Computed values

Task: estimate the GGA-PBE result for a neutral vacancy on the arsenic sublattice (next to 3 Al and 1 Ga) in CuPt-ordered GaAlAs$_{2}$ (calculated in a cell of 64 atoms) (remark: doubtful: the moment doesn't fit the electron count, so bands are partly filled on this k-mesh).
Answer: computed widest gap near the Fermi level 0.699 eV and computed gap between filled and empty levels 0.000 eV

Q: What does GGA-PBEsol give for tetragonal Cl5 K2 Na3 (100) (I4/mmm) (4.2 Å thick film)?
A: The surface energy is 0.23 J/m².

Q: What does GGA-PBEsol give for the (11-20) surface of SnSiC2 (R3m) (8.3 Å film)?
A: The electron affinity is 4.73 eV.

Task: estimate the GGA-PBEsol result for Ga2NP (R3m).
Answer: lattice constant a 3.510 Å, lattice constant c 17.49 Å, density 4.924 g/cm³, mean distance to the nearest neighbour 2.065 Å and shortest distance between two atoms 1.954 Å

Task: estimate the HSE06@PBE result for a sheet of Mo2S3Se (C2/m) (1 layer).
Answer: computed smallest direct gap 2.234 eV

Task: estimate the r²SCAN result for a neutral Al vacancy (site 4 of 4) in InAl2N3 (P3m1) (36-atom cell, from the pure elements) (remark: doubtful: it includes the strain energy of another functional's geometry).
Answer: formation energy 8.77 eV

Q: What does GGA-PBEsol give for the (110) surface of Heusler TiFe2Sn (Fm-3m) (4.2 Å film) (remark: doubtful)?
A: The net magnetic moment is 0.46 μB per atom.

Q: What does r²SCAN give for antimony incorporated on the sulfur sublattice (site 1 of 3) in monoclinic Pb3 S5 Sn2 (C2/m) (1/15 substitution) (remark: doubtful: the cells may differ in a second way, such as a distortion that only some of them made, so their differences needn't come from the stated change)?
A: The lattice constant a is 13.97 Å, the lattice constant b is 4.198 Å, the lattice constant c is 10.27 Å, the mean distance from the doped site to its 6 nearest neighbours is 3.041 Å and the change in volume per atom is 1.642 %.

Q: What does GGA-PBE give for trigonal As2 Co1 Ni1 (P$\bar{3}$m1)?
A: The density of states within about 0.2 eV of the Fermi level is 0.675 states/eV per atom and the mean Fermi velocity is 4.373 10⁵ m/s.

Q: What does HSE06@PBE give for CsKF2 (P4/mmm)?
A: The computed smallest direct gap is 7.190 eV.

Q: What does PBE+D3 give for a sheet of rhombohedral In2 S1 Se1 (R3m) (3-layer slab) (remark: doubtful)?
A: The electron affinity is 5.06 eV.

Q: What does GGA-PBE give for rhombohedral In1 N4 Sc3 (11$\bar{2}$0) (R$\bar{3}$m) (4.9 Å thick film)?
A: The surface energy is 2.51 J/m².

Q: What does GGA-PBEsol give for a neutral vacancy on the molybdenum sublattice in trigonal Mo1 P1 (P3m1) ((0001) biaxial strain ε = +2.4%, 36-atom cell, P-rich limit)?
A: The formation energy is 1.01 eV.

Q: What does r²SCAN give for the (100) surface of Ti3Ta2NbC6 (C2/m) (4.7 Å film)?
A: The work function is 4.04 eV.

Q: What does LDA give for R8 Si (10$\bar{1}$0) (8.9 Å thick hydrogen-passivated film)?
A: The electron affinity is 4.06 eV.

Task: estimate the GGA-PBE result for a (10-11) film of Ni3 S2 (around 8 angstroms thick, outermost nickel swapped out for vanadium).
Answer: density of states within about 0.2 eV of the Fermi level 0.821 states/eV per atom, spin polarisation near the Fermi level 44.95 % and largest spin moment on one atom 1.819 μB

Q: What does MACE-MPA-0+D3(BJ) (machine-learned potential) give for thortveitite-type In$_{2}$Si$_{2}$O$_{7}$ (110) (5.2 Å thick film)?
A: The surface energy is 1.10 J/m².

Task: estimate the PBE+D3(BJ) result for aluminum incorporated on the cadmium sublattice in monoclinic Cd1 Cl2 (C2/m) (1/12 substitution).
Answer: lattice constant a 6.679 Å, lattice constant b 3.865 Å, lattice constant c 6.233 Å, mean distance from the doped site to its 6 nearest neighbours 2.357 Å and change in volume per atom 0.069 %

Q: What does PBE+D3(BJ) give for CsBC7 (Amm2)?
A: The computed widest gap near the Fermi level is 0.385 eV and the computed gap between filled and empty levels is 0.385 eV.

Q: What does BLYP give for a neutral vacancy on the germanium sublattice (site 4 of 4) in triclinic Ge4 Si1 (P$\bar{1}$) (Ge-rich case, periodic cell with 30 atoms) (remark: doubtful)?
A: The formation energy is 2.23 eV.

Task: estimate the PW91 result for tetragonal As2 Co1 K1 Mn1 (I$\bar{4}$m2) (remark: doubtful).
Answer: net magnetic moment 0.29 μB per atom

Task: estimate the GGA-PBEsol result for orthorhombic Ba1 Ca1 O12 Sr2 Zr4 (Imm2).
Answer: hole mass (harmonic mean over directions) 1.726 m_e

Q: What does GGA-PBE give for tellurium incorporated on the bromine sublattice in tetragonal Br1 Li1 (I4/mmm) (+2% (001) epitaxial strain, dopant fraction 1/16)?
A: The substitution energy is 3.25 eV.

Task: estimate the SevenNet-l3i5 (machine-learned potential) result for Bi2AlRuO6 (R-3).
Answer: transverse speed of sound in a polycrystal 2.378 km/s and elastic Debye temperature 347.0 K

Q: What does GGA-PBEsol give for indium incorporated on the calcium sublattice in tetragonal Ba1 Ca1 O8 W2 (I$\bar{4}$) (1/4 substitution)?
A: The computed widest gap near the Fermi level is 1.875 eV and the computed gap between filled and empty levels is 0.080 eV.

Q: What does PBE+U give for a neutral S vacancy in MnS (R-3m) (28-atom cell)?
A: The net spin moment of the cell is 0.000 μB and the largest spin moment on one atom is 4.442 μB.

Q: What does GGA-PBEsol give for cubic Mo1 Ru1 (110) (Pm$\bar{3}$m) (6.6 Å thick film) (remark: doubtful)?
A: The net magnetic moment is 0.08 μB per atom.

Q: What does HSE06@PBE give for the (010) surface of monoclinic NaOH (P21/m) (15.2 Å film)?
A: The computed smallest direct gap is 4.260 eV.

Task: estimate the r²SCAN result for a neutral vacancy on the oxygen sublattice (site 1 of 4) in monoclinic Nb1 O8 Ta1 Y2 (C2) (24-atom supercell, elemental reference states) (remark: doubtful: it includes the strain energy of another functional's geometry).
Answer: formation energy 6.30 eV

Q: What does r2SCAN+D3(BJ) give for a neutral C vacancy (site 3 of 5) in SnSi4C5 (Cm) (30-atom cell)?
A: The net spin moment of the cell is 2 μB and the largest spin moment on one atom is 0.172 μB.

Task: estimate the GGA-PBE result for orthorhombic Co1 Si1 Ti1 (010) (Pnma) (5.5 Å thick film).
Answer: computed band gap 0.00 eV

Q: What does GGA-PBE give for a neutral vacancy on the arsenic sublattice (site 3 of 3) in a sheet of As1 P1 Si2 (calculated in a cell of 36 atoms) (remark: doubtful)?
A: The net spin moment of the cell is 0.500 μB and the largest spin moment on one atom is 0.071 μB.